rhombohedral BiAlO3 in R3c was studied in r²SCANh, where its net magnetic moment μ equals 0.00 μB per atom.
Within r²SCAN's bands fitted to HSE06's (with spin-orbit coupling), RbInAs4 in C2 (temperature: 600, bands: hse06, carriers: electrons, doping: 19) is found to have an electronic band gap used (HSE06 hybrid functional, spin-orbit effects included) of 1.74 eV.
Within r²SCAN+rVV10, Mo5Si3Te3Se7S6 in Pm is found to have a net magnetic moment μ of 0.00 μB per atom.
Within DFT-r2SCAN, the (001) surface of KScSi in P4/nmm is found to have an ionization potential (IP) of 2.00 eV.
In3Ga3TeSe5Cl6 in P1, #1 was studied in DFT-HSE06, where its net magnetic moment μ equals 0.00 μB per atom.
Within r²SCAN+rVV10, the (331) surface of HfRhBi in F-43m (remark: may be polar) is found to have a surface energy γ of 1.90 J m⁻².
Within HSE06+D3, Mg2Al2S5 in P-3m1, #164 (temperature: 300) is found to have a κph at 300 K along the most thermally conductive direction, from the BTE at the HSE06 level of 16.73 W/(m·K), an average isotopically pure lattice thermal conductivity at 300 K (BTE, HSE06) of 12.04 W/(m·K), a relative contribution of four-phonon processes to the scattering of heat-carrying modes at 300 K, from the Boltzmann transport equation with HSE06 of 6.0 %, a phonon mean free path at 50% cumulative lattice thermal conductivity at 300 K (BTE, HSE06) of 31.5 nm, an a-axis lattice thermal conductivity at 300 K (BTE, HSE06) of 16.73 W/(m·K) and a κL along b at 300 K (BTE, HSE06) of 16.73 W/(m·K).
Within strained cells' stresses (r²SCAN+rVV10), Ge2SeS in Pmc2_1, #26 (temperature: 900, bands: hse06, carriers: electrons, doping: 19) is found to have a longitudinal elastic stiffness given to AMSET of 59 GPa.
Within Boltzmann equation in r²SCAN+U, CrWO4 in Cmmm, #65 (temperature: 300) (remark: without scattering by spins) is found to have an average lattice thermal conductivity at 300 K (r2SCAN+U) of 41.3 W/(m·K), a smallest principal value of the lattice thermal conductivity tensor at 300 K from the Boltzmann transport equation with r²SCAN+U of 29.93 W/(m·K) and a κ_lat anisotropy ratio (max/min) at 300 K from BTE calculations using r2SCAN with a Hubbard U correction of 2.09.
Within DFT-r2SCAN, a (10-14)-oriented surface of La16Al15SbO48 in R3, #146 is found to have a surface energy γ of 1.26 J m⁻².
Within ensemble Monte Carlo (on r²SCAN's valleys corrected by HSE06), NaYMg2Cd4Te8 in P-3m1, #164 (bands: hse06, direction: fastest, kelvin: 300, field: 100, length: 50) is found to have a longitudinal electron mobility (∥ E, Monte Carlo) of 450 cm²/(V s).
Pt2TiO6 in Pnnm, #58 was studied in r²SCAN+U, where its BTE-calculated LTC along the a axis at 300 K using r2SCAN+U equals 13.60 W/(m·K), its lattice thermal conductivity along the b axis at 300 K (BTE, r2SCAN+U) equals 16.95 W/(m·K), its r²SCAN+U Boltzmann transport lattice thermal conductivity κ_lat along [001] at 300 K equals 41.09 W/(m·K), its largest principal value of the r2SCAN+U BTE lattice thermal conductivity tensor at 300 K equals 41.09 W/(m·K), its Λ50 (r2SCAN+U phonon BTE, 300 K) equals 70.0 nm and its average κL at 300 K without isotope scattering (r2SCAN+U, phonon BTE) equals 24.05 W/(m·K).